Calculated properties

transition-state theory on optB88-vdW//r2SCAN+rVV10 predicts that the reaction HfCl4 → HfCl3* + Cl* at a full inhibitor layer of (dimethylamino)trimethylsilane (bound by SiMe3(NMe2) → SiC5H14N* + ½ H2; 2.0 per nm²), less one molecule per cell, on bare Cu(100) (1.01 nm² cell, gas at 10 Pa) (remark: not checked against measurements; the product can fall back, so it assumes a further step that takes 1 s; with estimated vibrations) has a log10 of the site-normalised net rate (s⁻¹) at 150 °C, parallel reactions not considered of -2.9, a log10 of the site-normalised net rate (s⁻¹) at 250 °C, parallel reactions not considered of -2.2 and a log10 of the site-normalised net rate (s⁻¹) at 350 °C, parallel reactions not considered of -2.8.
transition-state theory on r2SCAN+rVV10 predicts that the reaction [C6H6N]* + MoCl5 → Cl* + [C6H6N]MoCl4 at a full inhibitor layer of aniline (bound by aniline + OH* → C6H6N* + H2O; 2.7 per nm²), less one molecule per cell, on a-MoO₃ with 4.1 OH/nm² (Mo native oxide model) (1.46 nm² supercell, gas pressure 10 Pa) (remark: not checked against measurements; a structure isn't fully relaxed; an inhibitor lifts off the surface, over an unknown barrier; from a constrained structure, not a true saddle; its electronic state is in doubt; one patch of a glass that a learned potential made; with estimated vibrations) has a log10 of the site-normalised net rate (s⁻¹) at 250 °C, parallel reactions not considered of 2.2, a log10 of the site-normalised net rate (s⁻¹) at 400 °C, parallel reactions not considered of 4.0 and a log10 of the site-normalised net rate (s⁻¹) at 550 °C, parallel reactions not considered of 3.7.
transition-state theory on optB88-vdW//r2SCAN+rVV10 predicts that the reaction O-H* + MoCl5 → O-MoCl4* + HCl at a full inhibitor layer of aniline (bound by aniline + OH* → C6H6N* + H2O; 4.5 per nm²), less one molecule per cell, on amorphous Al₂O₃ with 7.2 OH/nm² (1.11 nm² supercell, gas pressure 10 Pa) (remark: not checked against measurements; a surface atom is drawn up, over an unknown barrier; an unconfirmed saddle; one patch of a glass that a learned potential made; the slab has a lower form; with estimated vibrations) has a log10 of the site-normalised net rate (s⁻¹) at 250 °C, parallel reactions not considered of -13.0, a log10 of the site-normalised net rate (s⁻¹) at 400 °C, parallel reactions not considered of -10.6 and a log10 of the site-normalised net rate (s⁻¹) at 550 °C, parallel reactions not considered of -9.1.
transition-state theory on rev-vdW-DF2//r2SCAN+rVV10 gives the reaction WOCl4 → WOCl3* + Cl* at a full inhibitor layer of butanethiol (bound by BuSH → C4H9* + S* + ½ H2; 2.7 per nm²) on bare W(110) (1.48 nm² cell, gas at 10 Pa) (remark: not checked against measurements; an unconfirmed saddle; each molecule is taken to wait as the bound ion; the adsorbed precursor is ionized, so this holds only at about one per cell; the inhibitors move aside, over an unknown barrier; the product can fall back, so it assumes a further step that takes 1 s; the top may be a constrained point on the way into the layer; with estimated vibrations) a log10 of the site-normalised net rate (s⁻¹) at 250 °C, parallel reactions not considered of 4.0, a log10 of the site-normalised net rate (s⁻¹) at 400 °C, parallel reactions not considered of 1.2 and a log10 of the site-normalised net rate (s⁻¹) at 550 °C, parallel reactions not considered of -1.5.
transition-state theory on rev-vdW-DF2//r2SCAN+rVV10 predicts that the reaction [C2H3O2]* + Ru(dmpd)2 → dmpd* + [C2H3O2]Ru(dmpd) (Ru(dmpd)2 = bis(2,4-dimethylpentadienyl)ruthenium) at a full inhibitor layer of acetic acid (bound by AcOH + OH* → C2H3O2* + H2O; 3.4 per nm²) on amorphous SiO₂ with 4.1 OH/nm² (1.45 nm² supercell, gas pressure 10 Pa) (remark: not checked against measurements; a higher saddle may lie on the way; from a constrained structure, not a true saddle; one patch of a glass that a learned potential made; the by-product is still bonded; the slab has a lower form; with estimated vibrations) has a log10 of the site-normalised net rate (s⁻¹) at 150 °C, parallel reactions not considered of -38.0, a log10 of the site-normalised net rate (s⁻¹) at 250 °C, parallel reactions not considered of -31.1 and a log10 of the site-normalised net rate (s⁻¹) at 350 °C, parallel reactions not considered of -26.3.
transition-state theory on optB88-vdW//r2SCAN+rVV10 gives the reaction O-H* + PH3 → O-PH2* + H2 on amorphous HfO2 with 6.7 OH per nm² (1.19 nm² cell, gas at 10 Pa) (remark: r2SCAN+rVV10 missed its lab check on sticking probabilities; a lower path may exist; one patch of a glass that a learned potential made; with estimated vibrations) a log10 of the site-normalised net rate (s⁻¹) at 150 °C, parallel reactions not considered of -21.5, a log10 of the site-normalised net rate (s⁻¹) at 250 °C, parallel reactions not considered of -17.2, a log10 of the site-normalised net rate (s⁻¹) at 350 °C, parallel reactions not considered of -14.3 and a log10 of the site-normalised net rate (s⁻¹) at 450 °C, parallel reactions not considered of -12.1.
transition-state theory on ωB97M-V//r2SCAN+rVV10 predicts that the reaction Si-H* + PH3 → Si-PH2* + H2 on H-terminated Si₀.₅Ge₀.₅(100)-(2×1) (one H per dimer atom) (1.22 nm² supercell, gas pressure 10 Pa) (remark: r2SCAN+rVV10 missed its lab check on sticking probabilities; one random arrangement of the alloy; with estimated vibrations) has a log10 of the site-normalised net rate (s⁻¹) at 150 °C, parallel reactions not considered of -26.0, a log10 of the site-normalised net rate (s⁻¹) at 250 °C, parallel reactions not considered of -20.8, a log10 of the site-normalised net rate (s⁻¹) at 350 °C, parallel reactions not considered of -17.3 and a log10 of the site-normalised net rate (s⁻¹) at 450 °C, parallel reactions not considered of -14.7.
transition-state theory on r2SCAN+rVV10 gives the reaction Hf(OtBu)4 → Hf(OtBu)3* + OtBu* (Hf(OtBu)4 = tetrakis(tert-butoxo)hafnium) at a full inhibitor layer of (dimethylamino)trimethylsilane (bound by SiMe3(NMe2) → SiC5H14N* + ½ H2; 1.9 per nm²) on Ru(0001) (clean surface) (1.57 nm² supercell, gas pressure 10 Pa) (remark: not checked against measurements; from a constrained structure, not a true saddle; the final products' energy is unknown; the inhibitors move aside, over an unknown barrier; with estimated vibrations) a log10 of the site-normalised net rate (s⁻¹) at 150 °C, parallel reactions not considered of -34.3, a log10 of the site-normalised net rate (s⁻¹) at 250 °C, parallel reactions not considered of -28.7 and a log10 of the site-normalised net rate (s⁻¹) at 350 °C, parallel reactions not considered of -24.9.